crystal  symmetry  case  method  remark  result
baddeleyite-type HfO2  -  Hf-site Ca complexed with Hf-site Ta, defect charge of -1  r²SCAN  such values missed their lab check  initial-state O 1s core-level binding-energy shift relative to the perfect crystal (single atom 3.2 Å from the defect center, lower value of the 2 inequivalent sites at that distance) -0.59 eV; initial-state O 1s core-level binding energy shift relative to the pristine crystal for an atom 3.2 Å from the defect center (higher value of 2 inequivalent site types at that distance) -0.21 eV; initial-state O 1s core-level binding energy shift relative to the pristine crystal for an atom 3.4 Å from the defect center 0.00 eV; initial-state O 1s core-level binding energy shift relative to the pristine crystal for an atom 3.5 Å from the defect center -0.65 eV; initial-state O 1s core-level binding energy shift relative to the pristine crystal for an atom 3.8 Å from the defect center 0.07 eV; initial-state O 1s core-level binding energy shift relative to the pristine crystal for an atom 3.9 Å from the defect center -0.64 eV
ZrHfO4  Pc, monoclinic  Zr-site La complexed with O-site N, polar orthorhombic phase, alternating Hf/Zr (001) layers, charge state 0, O site coordinated by 2 Zr (2.04–2.16 Å) and 1 Hf (2.13 Å)  r²SCAN  such values missed their lab check  initial-state O 1s core-level binding energy shift relative to the pristine crystal for an atom 2.5 Å from the defect center -0.19 eV; initial-state O 1s core-level binding energy shift relative to the pristine crystal for an atom 2.6 Å from the defect center 0.29 eV; initial-state O 1s core-level binding energy shift relative to the pristine crystal for an atom 2.7 Å from the defect center -0.29 eV; initial-state O 1s core-level binding energy shift relative to the pristine crystal for an atom 2.8 Å from the defect center 2.13 eV; initial-state O 1s core-level binding-energy shift relative to the perfect crystal (single atom 2.9 Å from the defect center, lower value of the 2 inequivalent sites at that distance) -0.15 eV; initial-state O 1s core-level binding energy shift relative to the pristine crystal for an atom 2.9 Å from the defect center (higher value of 2 inequivalent site types at that distance) 0.22 eV